Calculated properties

| crystal | symmetry | case | theory | remark | result | experiment |
|---|---|---|---|---|---|---|
| GaCuPt2 | I4/mmm, no. 139 | - | hybrid DFT (HSE06) | - | calculated bandgap energy 0.00 eV | - |
| ordered Ga0.25Al0.75N | Pm, no. 6 | - | PBEsol on HSE06 bands with spin–orbit coupling | - | μ_n (directional avg., T = 300 K) 849.9 cm2/V·s | Ga0.25Al0.75N (alloy, P63mc): electron mobility 24 cm²/(V s) (film, 7.3e+18 carriers per cm³, n-type, Si-doped) |
| ordered Ga0.25Al0.75Sb0.75As0.25 | Pmm2, no. 25 | +1.5% equibiaxial strain in (100) | DFT-PBEsol | without LO-TO splitting | maximum zone-center phonon frequency (no LO-TO splitting) 334 cm-1 | - |
| AlTlZnSe3Te | P1, no. 1 | - | DFT-PBEsol | - | lowest optical phonon frequency at Γ (imaginary shown as negative) 54.24 cm-1 | - |